Computed values

With r2SCAN+rVV10, we obtain for one Ar atom on free-standing pristine monolayer h-BN (at the transition state for passing through) (remark: bonds of the sheet break open) a total magnetic moment of 0.00 Bohr magnetons.

With LAK on r2SCAN geometries, we obtain for an O atom (neighbours Ga at 1.85 Å (which has 3 O), Ga at 1.86 Å (4 O), Zn at 2.08 Å (4 O); 2.98 Å from the defect) at an O vacancy (charge +1; the missing O was bonded to 2 Ga and 2 Zn; nearest metals Ga at 1.9 Å, Zn at 2.4 Å, Zn at 2.4 Å, Ga at 2.7 Å and Ga at 3.5 Å) in amorphous In-Ga-Zn-O (In:Ga:Zn = 1:3:6) (remark: a learned potential made the glass; this form is never the stable one in HSE06) a local s spin magnetization inside the PAW sphere of 0.006 electrons and an atomic p spin population (PAW sphere) of 0.064 electrons.

With DFT-PBEsol, we obtain for a kink in the step along [1-11] on the (110) surface of Mo in Im-3m (unreconstructed, from the vicinal (13 11 -4) surface with kinks 9.0 Å apart and terraces 9.2 Å wide, mean over the Mo atoms with 12 neighbours within 3.25 Å) a displacement Δz from the ideal bulk site along the outward normal of the vicinal surface of 0.04 Å, an average bond length change relative to bulk of -0.6 % and a centroid of the occupied d-projected DOS with respect to E_F of -2.54 eV.

Calculations on a Co atom (bonded to 6 O) of gaseous tris(acetylacetonato)cobalt (Co(acac)3) (isolated gas-phase molecule) with r2SCAN ΔSCF on r2SCAN+rVV10 geometries (remark: functionals disagree widely; less sure for a transition metal in a compound) yield a core-level Co 2p3/2 binding-energy shift (relative to Co bonded to 7 C in gaseous CoCp(CO)2) of 0.15 eV, an initial-state part of the Co 2p3/2 shift (relative to Co bonded to 7 C in gaseous CoCp(CO)2) of 0.25 eV and a final-state (screening) part of the Co 2p3/2 shift (relative to Co bonded to 7 C in gaseous CoCp(CO)2) of -0.10 eV.

With PBE0-D3(BJ)/SMD//B3LYP-D4 with no outer waters and a literature proton hydration energy, we obtain for the dissociation C6H5NO2 ⇌ C6H4NO2⁻ + H⁺ in water (ligand, in any protonation state: picolinate) (remark: the same calculation in ωB97M-V/SMD missed its lab check; the method's mean absolute error on like measurements is 3.8 log units) a pK_a at 25 °C of 9.0.

With r2SCAN with HSE06 band edges, we obtain for the Ag(Hf) defect in o-HfO2 in #29 (dopant-favourable growth limit, (Δμ_Ag, Δμ_Hf) = (0, -9.15) eV with respect to the elements) (remark: not checked against measurements) a formation energy at the VBM for charge state +1 of 3.26 eV, a formation energy at the VBM for charge state 0 of 3.98 eV, a formation energy at the VBM for charge state -1 of 5.32 eV, a formation energy at the VBM for charge state -2 of 7.32 eV, a formation energy at the VBM for charge state -3 of 10.35 eV and a defect formation energy E^f for a mid-gap Fermi level of 1.23 eV.

Calculations on Au2LaSi2 in #139 (geometry optimized at the r²SCAN level) with HSE06 + Boltzmann transport with a constant mean free path (remark: the same calculation in r2SCAN missed its lab check) yield a n_H(295 K) from the magnitude of the mean Hall coefficient of 1.80 ×10²² cm⁻³ and a Hall mobility at 295 K normalized to a 1 nm mean free path of 1.99 cm²/(V s).

With optB88-vdW//rev-vdW-DF2, we obtain for the splitting of SiH3SiH* into SiH3* and SiH* on the C54-TiSi2(111) surface with silicon as the outermost layer (remark: not checked against measurements) a reaction energy for separately adsorbed reactants and products of 0.06 eV.

With rev-vdW-DF2, we obtain for the reaction CF2* → CF* + F* on Ir(111) (remark: this method missed its lab check) an activation energy from the adsorbed reactant of 0.34 eV.

Calculations on the (F(O)–F(O)) defect complex in α-quartz SiO2 (charge 0, atom: F with 1 Si at 1.60 Å, part of the defect) with PBEsol ΔSCF on r2SCAN geometries (remark: such values missed their lab check, which had only other elements) yield a F 1s core-level binding energy shift relative to substitutional F on the O site in charge state +1 of -4.37 eV.

Calculations on the (11-22) twin boundary in WC-type WC with r2SCAN + Landauer transport (remark: this method missed its lab check on pure metals' clean boundaries) yield an areal resistance of 5.04 fΩ m², a mean electron reflection probability of 57.7 % and a Landauer conductance per unit area of 0.1144 ×10¹⁵ S/m².

With HSE06 (relaxed in HSE06), we obtain for H interstitial defect in a low-density amorphous InGaZnO4 network (5.53 g cm⁻³) (model 2 (168 atoms/cell), Fermi level at E_C, reservoir ½H2) (remark: a learned potential made the glass; the activation energy is too high, to judge by measurements) an E_form,min + E_mig (long-range), charge +1 of 0.44 eV.